According to GGA-PBEsol, NbAsP in Cm, No. 8 (-0.75% [010] uniaxial strain) has a mean density of states in a window of roughly ±0.4 eV centred on EF of 0.154 states/eV per atom, an elastic strain energy of 0.711 meV/atom and a uniaxial normal stress (compression negative) of -1.629 GPa.
At the GGA-PBE level, AlB2As3 in Cmc21, No. 36 (16 GPa) shows a mean density of states in a window of roughly ±0.4 eV centred on EF of 0.070 states/eV per atom.
At the GGA-PBEsol level, RuCo2PdSi8 in Pmmm, No. 47 (16 GPa) shows a mean density of states in a window of roughly ±0.4 eV centred on EF of 0.273 states/eV per atom.
At the AM05 level, Cu2FeSe3 in P-6m2, No. 187 (remark: not the ground state) shows a mean density of states in a window of roughly ±0.4 eV centred on EF of 0.735 states/eV per atom, a DOS spin polarization near EF of -59.43 % and a largest atomic spin magnetic moment of 3.138 Bohr magnetons.